Calculated properties

HSE06 (partly with r2SCAN force constants) + T-matrix and Boltzmann transport gives gallium on a lattice site (GaC) in cubic diamond (carbon) (charge -1, no free-carrier scattering, 1e20 defects/cm³, 300 K, relaxation-time approximation) (remark: the same calculation in r2SCAN missed its lab check on dopants that give free carriers) a frequency at which the cumulative κ_L reaches 50% of its total of 5.5 THz and a phonon mean free path ℓ at which the normalised accumulated κ is 50% of 730 nm. HSE06 (partly with r2SCAN force constants) + T-matrix and Boltzmann transport gives a carbon substitutional on arsenic (CAs) in ZB indium(III) arsenide (charge -1, no free-carrier scattering, 1e20 defects/cm³, 300 K, relaxation-time approximation) (remark: the same calculation in r2SCAN missed its lab check on dopants that give free carriers; the defect's scattering is probably a little low) a frequency at which the cumulative κ_L reaches 50% of its total of 1.0 THz and a phonon mean free path ℓ at which the normalised accumulated κ is 50% of 480 nm. PBEsol (partly with r2SCAN force constants) + T-matrix and Boltzmann transport predicts that a cadmium substitutional on zinc (CdZn) in wurtzite zinc(II) oxide (space group P6₃mc, hexagonal) (neutral, 1e20 defects/cm³, 300 K, relaxation-time approximation) (remark: the same calculation in r2SCAN missed its lab check) has a frequency at which the cumulative κ_L reaches 50% of its total of 1.9 THz and a phonon mean free path ℓ at which the normalised accumulated κ is 50% of 90 nm. PBEsol (partly with r2SCAN force constants) + T-matrix and Boltzmann transport predicts that Be on Ga's site in β-Ga2O3 (space group C2/m) (tetrahedral Ga site, charge -1, no free-carrier scattering, 1e20 defects/cm³, 300 K, relaxation-time approximation) (remark: the same calculation in r2SCAN missed its lab check on dopants that give free carriers; the defect's scattering is probably a little low; the change in the bonds probably reaches beyond the atoms calculated) has a frequency at which the cumulative κ_L reaches 50% of its total of 2.1 THz and a phonon mean free path ℓ at which the normalised accumulated κ is 50% of 82 nm. r2SCAN + T-matrix and Boltzmann transport gives zinc on a lattice site (ZnSi) in diamond cubic silicon (space group Fd3̄m, cubic) (neutral, 2 unpaired electrons, 1e20 defects/cm³, 300 K, relaxation-time approximation) (remark: this method missed its lab check; leaves out scattering by the defect's spin or reorientation; rough, as its electronic state depends on the k-points; sensitive to a small gap between the defect's levels) a frequency at which the cumulative κ_L reaches 50% of its total of 1.5 THz and a phonon mean free path ℓ at which the normalised accumulated κ is 50% of 1700 nm. PBEsol (partly with r2SCAN force constants) + T-matrix and Boltzmann transport predicts that a phosphorus substitutional on magnesium (PMg) in magnesia (space group Fm3̄m, cubic) (charge +1, no free-carrier scattering, 1e20 defects/cm³, 300 K, relaxation-time approximation) (remark: the same calculation in r2SCAN missed its lab check on dopants that give free carriers; the defect's scattering is probably a little low) has a frequency at which the cumulative κ_L reaches 50% of its total of 5.4 THz and a phonon mean free path ℓ at which the normalised accumulated κ is 50% of 30 nm. PBEsol (partly with r2SCAN force constants) + T-matrix and Boltzmann transport predicts that a potassium substitutional on carbon (KC) in 3C-silicon carbide (space group F4̄3m, cubic) (charge +3, no free-carrier scattering, 1e20 defects/cm³, 300 K, relaxation-time approximation) (remark: the same calculation in r2SCAN missed its lab check on dopants that give free carriers; the defect's scattering is probably a little low; may not be converged in the phonon mesh; from a small supercell, whose images affect the defect strongly) has a frequency at which the cumulative κ_L reaches 50% of its total of 3.4 THz and a phonon mean free path ℓ at which the normalised accumulated κ is 50% of 480 nm. HSE06 (partly with r2SCAN force constants) + T-matrix and Boltzmann transport gives Ba on Al's site in wurtzite AlN (space group P63mc) (charge -1, no free-carrier scattering, 1e20 defects/cm³, 300 K, relaxation-time approximation) (remark: the same calculation in r2SCAN missed its lab check on dopants that give free carriers; the defect's scattering is probably a little low; from a small supercell, whose images affect the defect strongly) a frequency at which the cumulative κ_L reaches 50% of its total of 6.5 THz and a phonon mean free path ℓ at which the normalised accumulated κ is 50% of 49 nm.